r²SCAN run on Mn5ZnO8 (F-43m) finished: magnetic moment per atom = 1.50 μ_B/atom